DFT results

At the DFT (r2SCAN) level, the CHf4N(110) surface (space group I41md, No. 109) (d_slab = 8.0 Å) shows a vacuum work function of 3.46 eV. At the DFT (r2SCAN) level, Ag2AlGaSSe3 (space group P1, No. 1) shows a ΔE_f of -0.67 eV per atom. At the r2SCAN+rVV10 level, the V(Cd)^× defect in Al6Cd4O12Te (space group I-43m, No. 217) (supercell size: 46 atoms) shows a calculated maximum gap around the Fermi energy of 2.293 eV and a calculated E_LUMO − E_HOMO of 0.000 eV. At the DFT (PBEsol) level, the (11-20) surface of V4InAlC2 (space group P-6m2) (5.9 Å film) shows a density of states within about 0.2 eV of the Fermi energy of 0.661 states/eV per atom. At the hybrid DFT (HSE06) level, the intermetallic TiRu3Al2(110) surface (space group P4/mmm, No. 123) (d_slab = 8.5 Å) shows a vacuum work function of 4.66 eV. According to DFT (r2SCAN), the intermetallic Ti5Ru4Al(110) surface (space group P4/mmm, No. 123) (d_slab = 8.7 Å) has an average nearest-neighbour interatomic distance of 2.570 angstrom, a geometric slab thickness excluding atomic radii of 6.846 angstrom and a minimum atomic pair distance r_min of 2.450 angstrom. According to DFT (PBEsol), AuBrCl3Na5 (space group Cm, No. 8) has a ΔE_f of -1.41 eV per atom. At the r2SCAN+rVV10 level, a two-dimensional crystal of ordered GeSe0.5Te0.5 (space group Pmc21, No. 26) (1 monolayer) shows an average nearest-neighbour interatomic distance of 2.591 angstrom, a thickness excluding van der Waals radii of 2.707 angstrom and a lattice constant a of 4.022 angstrom. At the DD-r2SCANH level, the Ga(Be) defect in Be3ZnTe4 (beryllium zinc telluride) (space group P-43m, No. 215) (1 in every 12 substituted) shows a calculated maximum gap around the Fermi energy of 1.654 eV and a calculated E_LUMO − E_HOMO of 0.000 eV. According to DFT (PBEsol), intermetallic Zr6AuAg (space group I4/mmm, No. 139) has a lowest optical phonon frequency at Γ (imaginary shown as negative) of 68.94 cm^-1. At the BLYP level, the Sn(In) defect in D019 InNi3 (1 in every 6 substituted) shows a density of states within about 0.4 eV of the Fermi energy of 1.118 states/eV per atom, a total magnetization of the cell of 2.046 μB and a max. atomic spin moment m_s of 0.134 μB. According to rev-vdW-DF2, the V(Ge)^× defect (site 4 of 6) in Ge11Si (space group C2, No. 5) (48-atom cell, Si-rich growth conditions) (remark: doubtful: it includes the strain energy of another functional's geometry) has a formation enthalpy of 1.42 eV. At the DFT (r2SCAN) level, Mg2VBr6 (space group C2/m) (remark: doubtful: it includes the strain energy of another functional's geometry) shows a ΔE_f of -1.70 eV per atom. According to WC, the C(P) defect (9-fold site) in TiIrP (titanium iridium phosphide) (space group P31m, No. 157) (1 in every 9 substituted) (remark: doubtful: it includes the strain energy of another functional's geometry) has a substitution energy E_sub of 3.00 eV. At the PET-OMat-S (machine-learned potential) level, Ag2InSe2S (space group Cc) (remark: without LO-TO splitting) shows an ω_max(Γ) of 278 cm^-1. According to optB86b-vdW, CaCo2GeSi (space group I4mm, No. 107) has a density of states within about 0.4 eV of the Fermi energy of 0.532 states/eV per atom. According to r2SCAN+SOC, the (010) surface of CaAg2GeF8 (space group Cmmm) (11.4 Å film) (remark: doubtful: it includes the strain energy of another functional's geometry) has a surface energy γ of 0.11 J m⁻². According to hybrid DFT (HSE06), the ordered Ta0.8Nb0.2W(101) surface (space group P4/mmm, No. 123) (d_slab = 9.4 Å) has a density of states within about 0.2 eV of the Fermi energy of 0.624 states/eV per atom. At the MACE-MPA-0 (machine-learned potential) level, the (11-20) surface of TiNbAl (space group P63/mmc) (9.2 Å film) shows a surface energy γ of 1.80 J m⁻². According to MACE-MPA-0 (machine-learned potential), SrPt4Ga2 (space group P42/mnm) (remark: without LO-TO splitting) has an ω_max(Γ) of 192 cm^-1. According to DFT (r2SCAN), Pb substituting for Sn in MgMnSn (space group P4/nmm) (1 in 8) has a density of states within about 0.4 eV of the Fermi energy of 0.427 states/eV per atom, a spin polarization P close to the Fermi level of -28.71 %, a total magnetization of the cell of 31.05 μB and a max. atomic spin moment m_s of 4.091 μB. At the hybrid DFT (HSE06) level, substitutional vanadium on the P site in Ag3PS4 (space group Pmn21, No. 31) (1 in every 4 substituted) shows a lattice constant a of 7.763 angstrom, a cell length b of 6.877 angstrom, a c-axis lattice parameter of 6.629 angstrom, an average of the 4 shortest interatomic distances from the doping site of 2.148 angstrom and an atomic volume change ΔΩ/Ω_0 of 0.583 %. According to DFT (r2SCAN), AlAs3In4P2 (space group Cm, No. 8) has an effective mass of electrons of 0.06 m_e. At the hybrid DFT (HSE06) level, the Fe(V) defect in Ti5VN3 (titanium vanadium nitride) (space group Cmmm, No. 65) (1 in every 4 substituted) shows a spin polarization P close to the Fermi level of -8.22 % and a max. atomic spin moment m_s of 3.265 μB.